Crystal  Symmetry  System  Functional  Remark  Substitution energy E_sub [eV]
Ag2In2Se3Te  C2  As_{Te} center, 1 in 4  LDA  doubtful: it includes the strain energy of another functional's geometry  1.0
In3Ga5P2As6  P1  Be_{Ga} center (site 1 of 5), 1 in 10  PBEsol  -  0.6
Ti3TaC2  R-3m  Ge_{C} center (next to 6 Ti), 1 in 8  SOGGA  doubtful: it includes the strain energy of another functional's geometry  3.3
Ba2Mg4GaSn3  C222  Cd_{Mg} center (site 2 of 3), 1 in 12  GAM  doubtful: it includes the strain energy of another functional's geometry  0.0